DFT results

Within r2SCAN+rVV10, HfSI (P42/mmc) is found to have a solar absorptance αs (flat surface) of 63 %, a quasi-static Q_LSPR (−ε1/ε2) at 633 nm of 0.00 and a reflectance R at λ = 633 nm of 25 %.

Within r²SCAN, Pt2NiSi (No. 140) is found to have a solar absorptance αs (flat surface) of 40 %, a quasi-static Q_LSPR (−ε1/ε2) at 633 nm of 0.00, a reflectance R at λ = 633 nm of 62 % and a light transmittance τv of a layer of thickness 10 nm under daylight illumination of 15 %.

YTe2 (No. 129) was studied in r2SCAN+rVV10, where its solar absorptance αs (flat surface) equals 53 %, its quasi-static Q_LSPR (−ε1/ε2) at 633 nm equals 0.00, its reflectance R at λ = 633 nm equals 29 %, its light transmittance τv of a layer of thickness 10 nm under daylight illumination equals 60 % and its polarization-dependent reflectance difference (633 nm) equals 8 points.

NaRh2P2 (No. 139) was studied in r²SCAN, where its solar absorptance αs (flat surface) equals 53 %, its quasi-static Q_LSPR (−ε1/ε2) at 633 nm equals 0.00 and its reflectance R at λ = 633 nm equals 38 %.

Within r²SCAN, BaMgHg (P4/nmm) is found to have a solar absorptance αs (flat surface) of 38 %, a quasi-static Q_LSPR (−ε1/ε2) at 532 nm of 0.07, a reflectance R at λ = 532 nm of 48 %, a light transmittance τv of a layer of thickness 10 nm under daylight illumination of 38 % and a polarization-dependent reflectance difference (532 nm) of 7 points.

SrPdZn2 (No. 63) was studied in r²SCAN, where its solar absorptance αs (flat surface) equals 31 %, its quasi-static Q_LSPR (−ε1/ε2) at 532 nm equals 1.03, its reflectance R at λ = 532 nm equals 65 %, its light transmittance τv of a layer of thickness 10 nm under daylight illumination equals 41 % and its polarization-dependent reflectance difference (532 nm) equals 27 points.

CdSb8As (No. 160) was studied in r2SCAN+rVV10, where its solar absorptance αs (flat surface) equals 25 %, its quasi-static Q_LSPR (−ε1/ε2) at 633 nm equals 0.75, its reflectance R at λ = 633 nm equals 78 %, its light transmittance τv of a layer of thickness 10 nm under daylight illumination equals 12 %, its polarization-dependent reflectance difference (633 nm) equals 1 points and its ⟨ε2^inter⟩ (λ = 800–2500 nm) equals 84.3.

Within r2SCAN+rVV10, Ca4In2N (No. 65) is found to have a solar absorptance αs (flat surface) of 56 %, a quasi-static Q_LSPR (−ε1/ε2) at 633 nm of 0.00, a reflectance R at λ = 633 nm of 47 %, a light transmittance τv of a layer of thickness 10 nm under daylight illumination of 27 %, a polarization-dependent reflectance difference (633 nm) of 28 points and an intermediate principal plasma energy normalized to the largest of 0.59.